At the RPBE level, the (114) surface of Pt2AuH2 in I4/mmm shows an adsorption energy of H by RPBE of -0.08 eV.
According to r2SCAN, Pd7ScAs2 in I4/mmm has a shear modulus of 45 GPa and a Young's modulus of 122 GPa.
According to r²SCAN+rVV10, Rb3Se5 in P1 has a share of the equilibrium shape on its main form of face of 22 %.
According to r2SCAN, the (01-15) Co4Mn3Si surface in R-3m has a work function of 4.22 eV.
According to r2SCAN, ordered In0.5Ga0.5AlO3 in Cm has a net moment of 0.00 μB/atom.
According to r²SCAN+rVV10, cubic boron phosphide has an energy of formation of -0.49 eV/atom. As measured, it has a formation enthalpy of -27.6 kcal/mol (cubic, 298 K).
According to r²SCAN+rVV10, La3Mg7In4 in Immm has a theoretical band gap of 0.00 eV.
According to a hydrogen-like model (on r²SCAN+rVV10's band mass), Na on Sn's site in Cs2Sn2ICl5 in Amm2 (remark: a hydrogen-like estimate) has a defect's acceptor level, above the valence-band top of 0.00 eV and a defect's deepest level, from the nearer band edge of 0.00 eV.
At the r2SCAN level, PtTi3N in Cmcm shows a theoretical band gap of 0.00 eV.
At the DD-RSH-CAM with spin-orbit coupling level, cubic barium stannate shows a theoretical excess of the least direct gap over the band gap by DD-RSH-CAM of 0.33 eV.
At the r²SCAN+rVV10 level, AlCo2Fe2 in R-3m shows a shear modulus of 109 GPa and a Young's modulus of 272 GPa.
At the r²SCANh level, NiCd4Zn3Sn8Sb16 in I-4 shows a net moment of 0.00 μB/atom.